Compound	Space group	Method	Result
Na3Ag2AuS3	Cmcm	r²SCANh	net magnetization 0.00 Bohr magnetons per atom
PtTe	P6_3mc	DFT (PBEsol)	line resistivity at 8 nm linewidth and 300 K (square cross-section) 29.0 μΩ·cm
ordered ZnTe0.8Se0.2	P3m1	G0W0 from r²SCAN (with r²SCAN's spin-orbit coupling added)	calculated lowest direct G₀W₀ quasiparticle gap including SOC 1.50 eV; calculated minimum direct gap minus fundamental gap from G0W0 with spin-orbit coupling 0.00 eV
trirutile Cr2TeO6	-	r²SCAN+U	net magnetization 0.00 Bohr magnetons per atom